Computed values

Task: estimate the DFT-r2SCAN result for the (211) A15 Ta₃Sn surface.
Answer: surface energy γ 2.04 J/m2

Q: What does DFT-r2SCAN give for the (201̄) ScTa₃N₆ surface (space group P2₁/m, no. 11)?
A: The surface energy γ is 1.25 J/m2.

Q: What does vdW-DF-cx give for the (0001) CdI2-type nickel ditelluride surface (NM calculation)?
A: The surface energy γ is 0.40 J/m2.

Q: What does DFT-r2SCAN give for the (102) AgCuAl₂Te₄ surface (space group I4̄, no. 82)?
A: The surface energy γ is 0.39 J/m2.

Task: estimate the DFT-r2SCAN result for the (101̄0) SrPd₂Zn₃ surface (space group P6/mmm, no. 191).
Answer: surface energy γ 1.00 J/m2

Task: estimate the r2SCAN+rVV10 result for the (105) Lu₃GeSe₂ surface (space group Immm, no. 71).
Answer: surface energy γ 0.96 J/m2

Task: estimate the r2SCAN+U result for the (001) BaCaMoF₇ surface (space group P2₁/c, no. 14).
Answer: surface energy γ 0.51 J/m2

Q: What does DFT-r2SCAN give for the (10-10) surface of Nb2SiC (space group P63/mmc)?
A: The surface energy γ is 1.98 J/m2.

Task: estimate the DFT-r2SCAN result for the (112) NbPdSi surface (space group Pnma, no. 62).
Answer: surface energy γ 2.07 J/m2

Task: estimate the r2SCAN+rVV10 result for the (105) Sc₄TiCo₅ surface (space group P4/mmm, no. 123).
Answer: surface energy γ 2.19 J/m2

Q: What does DFT-r2SCAN give for the (10-2) surface of SrAl2O4 (space group P21)?
A: The surface energy γ is 1.45 J/m2.

Q: What does r2SCAN+rVV10 give for the (311) Ba₂Ga₃Ge surface (space group Pmm2, no. 25)?
A: The surface energy γ is 0.79 J/m2.